Relaxed structures from a DFT study of interstitial Au in B4C (Cm)

They can include metastable forms and reference structures, such as a clean host or a free molecule. Learned potentials proposed many of the starting structures, and made any amorphous part.

A periodic cell (AuB96C24, charge -4, net moment 1 μB), relaxed in r2SCAN with forces of up to 0.59 eV/Å left:
121
Lattice="-4.8622 0 8.8409 -8.7521 -5.594 -0.0004 8.7521 -5.594 0.0004" pbc="T T T"
B 4.991 -6.867 0.445
B 0.871 -9.762 0.499
B 0.946 -7.086 0.507
B -3.483 -6.968 0.478
B 0.961 -4.226 0.506
B 5.235 -4.237 0.471
B 0.903 -1.431 0.51
B -3.879 -4.397 0.551
B -2.103 -1.444 0.651
Au -1.88 -3.848 1.017
B -1.992 -9.317 1.293
B -1.964 -7.514 1.299
B -6.326 -6.486 1.335
B 2.428 -6.527 1.345
B -6.409 -4.688 1.317
B 2.45 -4.725 1.337
B -0.54 -10.276 1.403
B -4.914 -7.487 1.414
B 3.765 -7.525 1.418
B -0.468 -6.596 1.416
B 3.835 -3.706 1.42
B -0.31 -4.891 1.46
B -5.079 -3.697 1.455
B -0.474 -0.852 1.466
B -1.574 -1.988 2.066
B -3.404 -6.992 2.241
B 5.338 -4.226 2.232
B -3.282 -1.387 2.188
B 0.943 -9.777 2.263
B 1.01 -7.064 2.265
B -7.692 -7.024 2.253
B 1.042 -4.194 2.275
B -3.684 -4.28 2.353
B -2.538 -8.411 2.749
B -6.893 -5.581 2.773
B 1.894 -5.624 2.783
B -4.343 -8.4 2.879
B 0.118 -5.657 2.917
B -8.668 -5.586 2.893
B -4.42 -2.82 2.944
C 5.474 -5.604 3.041
B -2.716 -2.864 3.006
C 1.107 -8.418 3.084
C -3.294 -5.688 3.111
C 0.964 -2.797 3.056
B -0.602 -2.66 3.172
B -0.243 -8.413 3.542
B 4.141 -5.636 3.525
B -4.644 -5.427 3.465
C -1.586 -8.417 4.044
C -5.964 -5.582 4.069
C 2.824 -5.604 4.076
C -1.69 -2.886 4.218
C -5.103 -8.388 4.361
C -9.444 -5.631 4.368
B -2.431 -5.625 4.406
C -0.684 -5.611 4.38
B -6.805 -2.809 4.411
C -5.113 -2.786 4.406
B 1.843 -2.803 4.38
B -2.434 -0.036 4.386
B -1.561 -9.789 4.905
B -5.953 -6.955 4.911
B -1.556 -7.049 4.916
B 2.821 -6.957 4.937
B 2.805 -4.223 4.916
B -1.587 -1.5 4.947
B -5.957 -4.249 4.956
B -1.567 -4.2 4.97
B -4.453 -9.295 5.74
B -4.454 -7.497 5.744
B -8.816 -6.518 5.734
B -0.051 -6.501 5.737
B -8.813 -4.72 5.738
B -0.052 -4.717 5.74
B -3.02 -10.299 5.806
B -7.396 -7.49 5.824
B 1.369 -7.466 5.777
B -3.01 -6.529 5.829
B -3.018 -4.728 5.848
B -7.399 -3.712 5.817
B -4.456 -3.718 5.778
B 1.356 -3.717 5.826
B -4.447 -1.914 5.77
B -3.022 -0.918 5.832
B -1.502 -9.795 6.644
B -5.9 -6.954 6.685
B -1.486 -7.042 6.651
B 2.877 -6.942 6.679
B -5.899 -4.24 6.711
B -1.505 -4.209 6.677
B 2.863 -4.242 6.674
B -1.505 -1.435 6.669
B -5.02 -8.395 7.179
B -9.361 -5.633 7.168
B -0.603 -5.59 7.164
B -5.029 -2.803 7.206
B -6.895 -2.735 7.218
B -6.801 -8.403 7.281
B -11.156 -5.596 7.283
B -2.379 -5.641 7.292
C -1.436 -8.422 7.441
C 2.975 -5.571 7.512
C -1.368 -2.819 7.502
C -5.776 -5.627 7.557
B -2.743 -8.419 7.965
B -2.712 -2.809 7.968
B 1.745 -5.866 8.361
C 0.244 -5.534 8.445
B -7.015 -5.291 8.374
C -4.065 -8.422 8.475
C -8.497 -5.635 8.466
C -4.041 -2.82 8.494
C -7.745 -2.531 8.534
B -4.812 -11.179 8.765
B -0.57 -8.457 8.78
C -7.499 -8.402 8.776
B -4.752 -5.672 8.784
C -3.049 -5.657 8.789
C -11.862 -5.576 8.78
B -0.484 -2.8 8.822

A periodic cell (AuB96C24, charge -3), relaxed in r2SCAN with forces of up to 0.64 eV/Å left:
121
Lattice="-4.8622 0 8.8409 -8.7521 -5.594 -0.0004 8.7521 -5.594 0.0004" pbc="T T T"
C -2.63 -8.405 0.023
B -0.068 -5.6 0.019
C 1.719 -5.611 0.004
B -4.301 -2.821 0.012
B 4.406 -2.85 0.065
B 0.943 -9.72 0.455
B 0.874 -7.036 0.539
B 5.312 -6.978 0.543
B -3.452 -4.281 0.536
B 0.903 -1.417 0.539
B -3.473 -6.984 0.581
B 5.283 -4.267 0.576
B 0.857 -4.169 0.565
B -0.502 -10.205 1.321
B -6.339 -6.494 1.348
B -6.304 -4.676 1.296
B -1.96 -9.284 1.369
B -1.978 -7.506 1.39
B 3.845 -7.492 1.435
B 2.373 -6.52 1.382
B 2.366 -4.711 1.384
B -4.883 -3.71 1.422
B -1.95 -3.717 1.367
B -1.933 -1.908 1.378
B -0.52 -0.866 1.4
B -4.925 -7.516 1.461
B -0.567 -6.52 1.463
B -0.562 -4.705 1.469
B 3.825 -3.749 1.488
B 1.074 -9.679 2.172
B 0.909 -7.064 2.341
B -7.752 -6.991 2.253
B -3.428 -7.001 2.313
B 5.366 -4.251 2.324
B -3.394 -4.24 2.28
B 0.915 -4.145 2.329
B -3.381 -1.404 2.284
B -6.885 -5.544 2.749
B -8.631 -5.423 2.665
B -2.533 -8.397 2.843
B 1.811 -5.6 2.811
B -2.509 -2.844 2.825
B -4.346 -8.413 2.939
B 0.028 -5.614 2.936
B -4.289 -2.795 2.888
C 5.504 -5.651 3.136
C -3.285 -5.613 3.131
C 0.976 -2.753 3.122
C 1.03 -8.442 3.165
B -4.63 -5.611 3.594
B 4.157 -5.582 3.591
B -0.344 -2.308 3.745
B -0.295 -8.976 3.866
C -1.659 -8.35 4.139
C -5.97 -5.564 4.093
C 2.811 -5.55 4.069
B -9.439 -5.083 4.052
C -1.675 -2.953 4.163
C -5.105 -8.377 4.414
C -9.354 -6.522 4.399
C -0.677 -5.637 4.428
B 1.882 -2.784 4.429
B -6.693 -2.743 4.374
C -4.97 -2.749 4.37
B -2.328 -0.098 4.441
B -2.422 -5.64 4.468
B 2.906 -6.901 4.931
B -5.773 -4.161 4.935
B 2.808 -4.213 4.946
B -1.71 -9.673 4.995
B -1.538 -7.05 4.961
B -5.982 -6.943 4.972
B -1.523 -4.255 4.956
B -1.779 -1.713 5.145
B -4.465 -9.277 5.774
B -4.455 -7.481 5.781
B 1.49 -7.405 5.845
B -0.015 -6.529 5.779
B -0.029 -4.744 5.793
B -4.285 -3.657 5.785
B -4.378 -1.862 5.752
B -3.07 -10.271 5.944
B -2.99 -6.529 5.892
B -2.936 -4.719 5.894
B 1.389 -3.757 5.879
B -7.016 -3.487 5.874
B -3.045 -0.889 5.918
B -7.424 -7.595 5.957
B -8.945 -6.84 5.952
Au -8.476 -4.71 5.975
B -1.459 -7.061 6.715
B -5.889 -6.935 6.722
B 2.974 -6.919 6.692
B -5.657 -4.171 6.699
B -1.451 -4.249 6.73
B 2.899 -4.209 6.703
B -1.694 -9.798 6.829
B -1.609 -1.544 6.855
B -5.002 -8.368 7.227
B -0.581 -5.648 7.242
B -4.865 -2.745 7.22
B -6.623 -2.724 7.346
B -6.765 -8.414 7.373
B -9.552 -5.747 7.441
B -11.243 -5.646 7.403
B -2.391 -5.641 7.364
C 3.074 -5.569 7.509
C -5.789 -5.532 7.52
C -1.299 -8.398 7.577
B -7.307 -5.455 7.61
C -1.357 -2.956 7.636
B -2.676 -8.492 7.89
B 1.728 -5.597 7.989
B -2.673 -2.837 8.093
C -4 -8.356 8.455
C 0.397 -5.616 8.523
C -8.438 -5.675 8.589
C -4.013 -2.784 8.558
B -4.831 -11.161 8.824
C -11.892 -5.594 8.827
C -7.419 -2.808 8.828

A periodic cell (AuB96C24, charge -3, net moment 2 μB), relaxed in r2SCAN with forces of up to 0.69 eV/Å left:
121
Lattice="-4.8622 0 8.8409 -8.7521 -5.594 -0.0004 8.7521 -5.594 0.0004" pbc="T T T"
B -4.343 -8.418 0.034
C -2.62 -8.402 0.021
B -8.726 -5.591 0.011
B -0.081 -5.611 0.021
B -4.314 -2.812 0.015
B 0.914 -9.749 0.513
B 5.305 -6.973 0.543
B -3.458 -4.269 0.532
B 0.921 -1.444 0.53
B -3.464 -6.972 0.56
B 0.868 -7.049 0.55
B 0.868 -4.189 0.555
B 5.276 -4.25 0.559
B -6.326 -6.499 1.339
B -6.321 -4.691 1.328
B -0.523 -10.266 1.386
B -1.968 -9.297 1.383
B -4.92 -7.504 1.443
B -1.976 -7.509 1.385
B 3.844 -7.497 1.44
B 2.376 -6.532 1.383
B 2.372 -4.728 1.372
B -4.894 -3.71 1.431
B -1.955 -3.722 1.364
B -1.938 -1.922 1.375
B -0.513 -0.923 1.407
B -0.569 -6.526 1.467
B -0.56 -4.708 1.466
B 3.813 -3.728 1.457
B -7.715 -4.144 2.242
B 1.038 -1.462 2.239
B 0.911 -7.079 2.345
B -3.425 -6.992 2.302
B -3.398 -4.236 2.279
B 0.936 -4.174 2.316
B 5.334 -4.23 2.296
B -3.382 -1.396 2.282
B -2.539 -8.391 2.835
B -8.647 -5.576 2.753
B -6.88 -5.592 2.77
B 1.809 -5.618 2.812
B -2.507 -2.838 2.816
B -4.35 -8.406 2.928
B 0.029 -5.618 2.931
B -4.289 -2.794 2.891
C -3.283 -5.608 3.125
C 5.418 -5.617 3.087
C 1.034 -2.806 3.106
C 1.023 -8.453 3.181
B -4.622 -5.622 3.605
B 4.092 -5.567 3.571
B -0.275 -2.358 3.728
B -0.296 -8.977 3.877
C -1.668 -8.35 4.141
C -5.959 -5.588 4.11
C 2.773 -5.563 4.099
B -9.593 -5.109 4.084
C -1.649 -2.917 4.132
C -5.093 -8.393 4.424
C -9.125 -6.56 4.353
C -0.672 -5.624 4.423
B -6.705 -2.764 4.395
C -4.975 -2.762 4.376
B 1.917 -2.804 4.431
B -2.528 -11.125 4.461
B -2.414 -5.625 4.461
B 2.904 -6.917 4.947
B -5.774 -4.18 4.945
B -1.525 -4.222 4.948
B -1.83 -9.642 5.03
B -5.953 -6.965 4.984
B -1.53 -7.038 4.956
B 2.802 -4.222 4.97
B -1.722 -1.587 4.998
B -4.485 -9.284 5.807
B -4.433 -7.492 5.8
B -0.008 -6.519 5.784
B -0.026 -4.73 5.786
B -4.282 -3.662 5.778
B -4.354 -1.877 5.754
B -3.138 -10.271 5.938
B 1.497 -7.415 5.87
B -8.819 -6.79 5.883
B -2.979 -6.518 5.891
B -2.932 -4.706 5.883
Au -8.548 -4.624 5.925
B 1.388 -3.746 5.893
B -6.999 -3.507 5.918
B -3.012 -0.897 5.873
B -7.363 -7.587 5.975
B -5.86 -6.95 6.734
B -1.457 -7.035 6.715
B -5.642 -4.184 6.708
B -1.446 -4.217 6.715
B 2.887 -4.214 6.729
B -5.757 -1.333 6.704
B -1.743 -9.757 6.838
B -1.553 -1.472 6.777
B -4.989 -8.384 7.249
B -0.58 -5.624 7.237
B -4.848 -2.756 7.222
B -6.747 -8.415 7.387
B -9.558 -5.689 7.44
B -11.256 -5.613 7.389
B -2.387 -5.623 7.358
B -6.608 -2.728 7.367
C 3.073 -5.581 7.531
C -5.799 -5.544 7.514
C -1.329 -8.353 7.59
B -7.325 -5.431 7.574
C -1.323 -2.88 7.569
B -2.685 -8.498 7.959
B 1.723 -5.594 7.995
B -2.647 -2.824 8.038
C -4.017 -8.391 8.504
C 0.39 -5.608 8.521
C -3.975 -2.807 8.545
C -8.444 -5.648 8.568
C -11.894 -5.614 8.835
C -3.143 -5.622 8.839
C -7.423 -2.807 8.832

A periodic cell (AuB96C24, charge -4, net moment 1 μB), relaxed in r2SCAN with forces of up to 0.66 eV/Å left:
121
Lattice="-4.8622 0 8.8409 -8.7521 -5.594 -0.0004 8.7521 -5.594 0.0004" pbc="T T T"
C -2.627 -8.401 0.026
B -0.08 -5.603 0.014
B -4.304 -2.817 0.012
B 4.405 -2.839 0.057
B 0.941 -9.73 0.467
B 0.876 -7.042 0.538
B 5.309 -6.977 0.541
B -3.454 -4.275 0.536
B 0.902 -1.426 0.54
B -3.472 -6.977 0.579
B 5.281 -4.256 0.569
B 0.864 -4.175 0.552
B -0.507 -10.215 1.319
B -6.343 -6.495 1.35
B -6.314 -4.681 1.312
B -1.962 -9.285 1.37
B -1.978 -7.506 1.39
B 3.846 -7.495 1.435
B 2.374 -6.526 1.383
B 2.37 -4.72 1.375
B -4.886 -3.708 1.426
B -1.949 -3.713 1.363
B -1.935 -1.907 1.373
B -0.523 -0.878 1.401
B -4.927 -7.511 1.459
B -0.567 -6.522 1.46
B -0.559 -4.703 1.462
B 3.82 -3.738 1.476
B 1.054 -9.698 2.189
B 0.906 -7.073 2.343
B -7.756 -7.006 2.254
B -3.427 -7 2.314
B -3.392 -4.233 2.28
B 0.929 -4.155 2.317
B 5.351 -4.24 2.31
B -3.378 -1.398 2.279
B -8.677 -5.435 2.683
B -2.524 -8.399 2.843
B -6.903 -5.56 2.756
B 1.808 -5.606 2.81
B -2.498 -2.833 2.82
B -4.342 -8.412 2.939
B 0.028 -5.613 2.928
B -4.284 -2.79 2.888
C -3.287 -5.609 3.13
C 5.441 -5.633 3.099
C 1.015 -2.78 3.112
C 1.028 -8.45 3.169
B -4.633 -5.615 3.597
B 4.115 -5.558 3.583
B -0.273 -2.323 3.774
B -0.276 -9.038 3.896
B -9.534 -5.157 4.047
C -1.646 -8.368 4.138
C -5.973 -5.573 4.097
C 2.785 -5.549 4.088
C -1.651 -2.92 4.147
C -5.099 -8.384 4.423
C -0.673 -5.627 4.422
C -4.97 -2.751 4.37
B 1.903 -2.791 4.433
B -6.694 -2.747 4.373
B -2.474 -11.171 4.465
C -9.163 -6.571 4.474
B -2.413 -5.634 4.463
B 2.909 -6.906 4.935
B -5.781 -4.165 4.936
B -1.76 -9.678 5.011
B -1.526 -7.057 4.953
B -5.974 -6.952 4.982
B -1.523 -4.229 4.95
B 2.805 -4.212 4.962
B -1.746 -1.629 5.078
B -4.472 -9.281 5.795
B -4.444 -7.486 5.79
B 1.496 -7.404 5.847
B -0.008 -6.521 5.774
B -0.028 -4.735 5.787
B -4.29 -3.663 5.782
B -4.367 -1.872 5.752
B -3.108 -10.269 5.922
B -2.979 -6.529 5.888
Au -8.502 -4.699 5.94
B -2.934 -4.715 5.886
B 1.393 -3.753 5.891
B -7.029 -3.489 5.879
B -3.028 -0.902 5.896
B -7.393 -7.601 5.997
B -8.885 -6.843 5.999
B -1.449 -7.052 6.711
B -5.872 -6.946 6.732
B 2.983 -6.925 6.691
B -5.666 -4.175 6.699
B -1.448 -4.238 6.722
B 2.896 -4.213 6.718
B -1.711 -9.785 6.83
B -1.618 -1.524 6.842
B -4.987 -8.378 7.236
B -0.578 -5.638 7.234
B -4.866 -2.752 7.22
B -6.623 -2.727 7.345
B -6.744 -8.42 7.389
B -9.55 -5.732 7.439
B -11.244 -5.634 7.403
B -2.387 -5.637 7.355
C 3.075 -5.579 7.513
C -5.809 -5.537 7.514
C -1.301 -8.373 7.58
B -7.344 -5.443 7.581
C -1.345 -2.948 7.623
B -2.667 -8.532 7.907
B 1.729 -5.593 7.989
B -2.666 -2.788 8.045
C -3.992 -8.369 8.467
C 0.396 -5.61 8.519
C -4 -2.789 8.549
C -8.446 -5.664 8.595
B -4.829 -11.168 8.828
C -11.893 -5.603 8.83
C -3.141 -5.615 8.838
C -7.421 -2.805 8.827

A periodic cell (AuB96C24, charge +3), relaxed in r2SCAN with forces of up to 0.55 eV/Å left:
121
Lattice="-4.8622 0 8.8409 -8.7521 -5.594 -0.0004 8.7521 -5.594 0.0004" pbc="T T T"
B 0.876 -9.757 0.506
B 0.883 -7.051 0.504
B -3.481 -6.97 0.504
B 5.2 -6.946 0.507
B -3.552 -4.262 0.506
B 0.908 -4.187 0.481
B 5.275 -4.24 0.504
B 0.906 -1.431 0.485
B -1.973 -9.306 1.329
B -1.974 -7.501 1.326
B -6.315 -6.472 1.286
B 2.378 -6.529 1.319
B -6.376 -4.685 1.316
B 2.44 -4.741 1.282
B -2.043 -3.762 1.316
B -2.042 -1.854 1.318
B -0.557 -10.292 1.423
B -4.917 -7.487 1.403
B 3.774 -7.494 1.398
B -0.556 -6.513 1.425
B -0.559 -4.718 1.386
B -4.979 -3.715 1.399
B 3.837 -3.723 1.405
B -0.556 -0.902 1.395
B -7.654 -7.013 2.225
B 5.264 -6.958 2.25
B -3.49 -4.251 2.249
B 1.106 -4.195 2.223
B 0.956 -9.768 2.26
B -3.413 -6.98 2.251
B 0.958 -7.04 2.258
B 5.342 -4.231 2.251
B -2.532 -8.402 2.77
B -6.903 -5.575 2.771
B 1.849 -5.635 2.771
B -4.314 -8.403 2.878
B -8.7 -5.6 2.891
B 0.052 -5.617 2.892
B -4.469 -2.81 2.879
B -2.758 -2.806 2.867
Au -0.571 -2.843 2.925
C 1.445 -2.804 2.942
C 1.08 -8.403 3.08
C -3.305 -5.615 3.081
C 5.447 -5.596 3.085
B -0.264 -8.404 3.549
B -4.644 -5.589 3.55
B 4.107 -5.62 3.552
C -1.597 -8.402 4.07
C -5.976 -5.588 4.072
C 2.775 -5.621 4.072
B -6.659 -8.401 4.339
C -2.054 -2.81 4.268
C -4.989 -8.401 4.397
B 1.917 -8.404 4.417
C -9.473 -5.6 4.364
B -2.457 -5.629 4.408
C -0.723 -5.61 4.363
B 6.297 -5.585 4.41
C -5.119 -2.808 4.391
B -1.56 -9.764 4.923
B -1.555 -7.04 4.921
B 2.798 -6.975 4.942
B -5.88 -6.933 4.921
B 2.869 -4.277 4.922
B -5.952 -4.237 4.941
B 0.219 -2.8 4.931
B -1.72 -4.152 4.985
B -1.713 -1.467 4.985
B -8.899 -6.58 5.683
B -0.046 -6.484 5.731
B -8.8 -4.728 5.729
B -0.15 -4.634 5.683
B -4.408 -9.306 5.758
B -7.32 -7.493 5.814
B -4.406 -7.502 5.758
B 1.355 -7.487 5.844
B -7.397 -3.723 5.846
B -4.458 -3.714 5.772
B 1.429 -3.71 5.817
B -4.457 -1.907 5.769
B -2.998 -10.276 5.85
B -2.995 -6.53 5.852
B -3.066 -4.74 5.891
B -3.063 -0.879 5.892
B -5.835 -6.961 6.687
B -1.46 -7.022 6.674
B 2.867 -6.984 6.69
B 2.914 -4.25 6.686
B -10.22 -4.188 6.677
B -5.885 -4.226 6.69
B -1.549 -4.187 6.726
B -1.55 -1.429 6.727
B -4.981 -8.402 7.206
B -9.363 -5.638 7.199
B -0.606 -5.569 7.196
B -5.006 -2.808 7.211
B -6.756 -8.402 7.33
B -11.166 -5.577 7.325
B -2.413 -5.635 7.322
B -6.801 -2.809 7.326
C -1.332 -8.397 7.487
C -5.738 -5.606 7.506
C 3.015 -5.604 7.505
C -1.368 -2.809 7.521
B -2.682 -8.404 7.973
B -7.074 -5.582 8.003
B 1.679 -5.628 8.002
B -2.71 -2.807 7.999
C -4.03 -8.405 8.479
C -8.421 -5.612 8.48
C 0.333 -5.596 8.48
C -4.047 -2.808 8.492
C -7.491 -8.401 8.795
B -0.494 -8.402 8.821
C -11.876 -5.583 8.792
B -4.844 -5.616 8.808
C -3.12 -5.627 8.789
C -7.508 -2.805 8.826
B -0.47 -2.809 8.825
B -4.848 -0.005 8.812

A periodic cell (AuB96C24, charge +2, net moment 1 μB), relaxed in r2SCAN with forces of up to 0.28 eV/Å left:
121
Lattice="-4.8622 0 8.8409 -8.7521 -5.594 -0.0004 8.7521 -5.594 0.0004" pbc="T T T"
B 0.882 -9.761 0.492
B 0.881 -7.084 0.491
B -3.508 -6.988 0.498
B 5.214 -6.995 0.477
B -3.532 -4.262 0.47
B 0.959 -4.253 0.48
B 5.248 -4.267 0.498
B 0.969 -1.405 0.483
Au -0.917 -2.817 0.586
B -1.997 -9.314 1.319
B -1.998 -7.533 1.317
B -6.342 -6.513 1.339
B 2.366 -6.54 1.324
B -6.384 -4.716 1.322
B 2.406 -4.741 1.335
B -0.558 -10.25 1.399
B -4.942 -7.518 1.406
B 3.743 -7.525 1.404
B -0.559 -6.592 1.4
B -5.004 -3.73 1.405
B 3.81 -3.737 1.407
B -0.538 -4.849 1.47
B -0.532 -0.801 1.48
B -2.112 -4.105 1.58
B -2.115 -1.539 1.599
B 0.954 -9.779 2.25
B 0.951 -7.065 2.247
B -3.435 -7.006 2.245
B 5.32 -4.246 2.245
B 5.191 -7.01 2.294
B -3.551 -4.244 2.29
B 0.976 -4.227 2.272
B 0.983 -1.429 2.274
B -2.56 -8.422 2.769
B -6.908 -5.607 2.774
B 1.839 -5.642 2.774
B -2.622 -2.829 2.84
B -4.357 -8.424 2.884
B 0.055 -5.653 2.913
B -8.689 -5.597 2.918
B -4.439 -2.832 2.894
C 1.064 -8.419 3.069
C -3.305 -5.644 3.078
C 5.446 -5.606 3.08
C 1.057 -2.829 3.075
B -0.28 -8.424 3.553
B -4.643 -5.646 3.564
B 4.106 -5.608 3.561
B -0.273 -2.831 3.616
C -1.618 -8.424 4.055
C -5.98 -5.626 4.06
C 2.769 -5.625 4.06
C -1.629 -2.829 4.078
C -5.082 -8.422 4.371
C -9.451 -5.615 4.372
B -2.429 -5.628 4.391
C -0.696 -5.635 4.373
B -6.823 -2.832 4.376
C -5.122 -2.827 4.357
B 1.941 -2.829 4.396
B -2.429 -0.033 4.391
B -1.571 -9.78 4.914
B -1.567 -7.068 4.913
B -5.945 -6.987 4.922
B 2.806 -6.982 4.904
B -5.945 -4.27 4.901
B 2.809 -4.266 4.921
B -1.56 -4.198 4.925
B -1.56 -1.462 4.923
B -4.436 -9.325 5.741
B -4.435 -7.523 5.74
B -8.805 -6.524 5.734
B -0.062 -6.53 5.731
B -8.815 -4.729 5.726
B -0.051 -4.734 5.735
B -4.438 -3.739 5.708
B -4.438 -1.928 5.708
B -3.014 -10.315 5.819
B -7.388 -7.513 5.826
B 1.355 -7.501 5.781
B -3.012 -6.533 5.821
B -3.011 -4.718 5.819
B -7.397 -3.752 5.778
B 1.365 -3.738 5.827
B -3.01 -0.944 5.82
B 2.875 -6.994 6.642
B -5.877 -4.262 6.638
B -1.496 -9.8 6.655
B -5.876 -7 6.668
B -1.496 -7.049 6.655
B 2.877 -4.254 6.669
B -1.484 -4.21 6.663
B -1.484 -1.453 6.661
B -4.97 -2.833 7.108
B -5.006 -8.423 7.185
B -9.375 -5.624 7.18
B -0.621 -5.632 7.182
B -6.887 -2.833 7.19
B -6.794 -8.424 7.301
B -11.163 -5.622 7.288
B -2.412 -5.635 7.291
C -1.406 -8.425 7.462
C -5.746 -5.619 7.498
C 3.008 -5.635 7.5
C -1.279 -2.831 7.467
B -2.748 -8.421 7.92
B -2.615 -2.829 7.894
B -7.099 -5.646 7.955
B 1.655 -5.608 7.958
C -3.938 -2.833 8.403
C -4.058 -8.423 8.472
C -8.438 -5.637 8.471
C 0.316 -5.619 8.475
C -7.762 -2.832 8.575
B -4.852 -11.174 8.807
C -7.501 -8.423 8.794
B -0.597 -8.427 8.812
B -4.856 -5.672 8.805
C -3.124 -5.656 8.783
C -11.872 -5.596 8.782
B -0.47 -2.832 8.815

A periodic cell (AuB96C24, net moment 1 μB), relaxed in r2SCAN with forces of up to 0.26 eV/Å left:
121
Lattice="-4.8622 0 8.8409 -8.7521 -5.594 -0.0004 8.7521 -5.594 0.0004" pbc="T T T"
B 0.873 -9.735 0.513
B -3.579 -6.98 0.483
B 0.907 -7.022 0.502
B 5.22 -6.919 0.509
B 5.198 -4.261 0.507
B -3.542 -4.193 0.485
B 0.988 -4.101 0.459
B 0.869 -1.409 0.511
B -2.042 -7.738 1.29
B -6.389 -6.479 1.325
B 2.406 -6.468 1.319
B -6.379 -4.683 1.323
B 2.399 -4.68 1.329
B -0.419 -4.28 1.287
B -1.973 -3.492 1.274
B -2.032 -1.784 1.349
B -0.579 -10.277 1.438
B -2.074 -9.423 1.364
B -4.995 -7.491 1.407
B 3.796 -7.448 1.409
B -4.969 -3.677 1.411
B 3.774 -3.717 1.41
B -0.569 -0.877 1.43
B -0.444 -7.173 1.559
Au -1.763 -5.663 1.767
B 0.957 -9.732 2.271
B 1.067 -7.071 2.314
B -3.533 -7.032 2.285
B 5.28 -6.933 2.267
B 5.245 -4.251 2.27
B -3.498 -4.148 2.279
B 0.972 -4.111 2.269
B 0.941 -1.403 2.263
B -2.637 -8.453 2.809
B -6.953 -5.576 2.779
B 1.842 -5.575 2.772
B -2.583 -2.738 2.781
B -4.407 -8.422 2.904
B -8.728 -5.572 2.891
B -4.381 -2.757 2.9
B 0.109 -5.565 2.979
C 1.19 -8.412 3.124
B -0.275 -8.17 3.101
C 5.425 -5.595 3.109
C 1.114 -2.757 3.11
C -3.396 -5.573 3.178
B -0.256 -2.807 3.51
B -4.733 -5.589 3.615
B 4.096 -5.585 3.602
C -1.545 -8.361 3.971
C -1.597 -2.784 4.044
C -6.056 -5.58 4.101
C 2.757 -5.577 4.088
B -2.415 -11.161 4.398
B -6.81 -8.369 4.435
C -5.1 -8.386 4.397
C -9.442 -5.568 4.368
C -0.667 -5.569 4.427
B -6.804 -2.806 4.442
C -5.077 -2.778 4.402
B -2.452 -5.583 4.462
B -1.514 -9.695 4.873
B -1.544 -7.041 4.895
B 2.809 -6.942 4.946
B 2.805 -4.222 4.949
B -1.562 -4.14 4.933
B -1.546 -1.418 4.913
B -5.952 -6.941 4.957
B -5.932 -4.219 4.962
B -8.803 -6.475 5.742
B -8.797 -4.673 5.734
B -2.986 -10.245 5.813
B -4.429 -9.278 5.753
B -4.432 -7.48 5.756
B 1.371 -7.469 5.847
B -2.997 -6.503 5.847
B -0.048 -6.488 5.755
B -0.052 -4.681 5.77
B -4.422 -3.682 5.766
B -4.425 -1.876 5.752
B -2.995 -0.885 5.827
B -7.387 -7.467 5.862
B -3.002 -4.673 5.859
B -7.379 -3.688 5.862
B 1.366 -3.69 5.857
B -1.478 -9.738 6.649
B -5.864 -6.957 6.7
B -1.483 -7.013 6.659
B 2.887 -6.947 6.687
B -5.862 -4.196 6.7
B -1.492 -4.162 6.678
B 2.886 -4.208 6.69
B -1.481 -1.407 6.661
B -4.991 -8.38 7.207
B -9.378 -5.573 7.171
B -0.621 -5.59 7.188
B -4.986 -2.769 7.204
B -6.795 -8.393 7.322
B -11.162 -5.571 7.293
B -2.394 -5.596 7.306
B -6.789 -2.767 7.316
C -1.346 -8.374 7.489
C -5.717 -5.575 7.525
C 3.007 -5.577 7.519
C -1.35 -2.788 7.478
B -7.087 -5.586 7.926
B -2.688 -8.392 7.955
B 1.658 -5.583 7.98
B -2.686 -2.745 7.952
C -4.016 -8.396 8.467
C -8.432 -5.583 8.461
C 0.311 -5.59 8.472
C -4.012 -2.729 8.46
B -4.869 -11.165 8.834
C -7.563 -8.425 8.786
B -0.505 -8.358 8.815
C -11.888 -5.571 8.796
C -3.121 -5.582 8.781
B -4.793 -5.512 8.797
B -0.529 -2.816 8.815
C -7.535 -2.747 8.789
